DFT results

formula  system  functional  remark  segregation energy relative to the equivalent site in bulk RuAl (negative if bound), most stable site [eV]
substitutional Co on Ru sites at the Σ3 (112)[1-10] STGB in CsCl-structured RuAl  1.15 solute atoms per nm²  r²SCAN  not checked against measurements  -0.13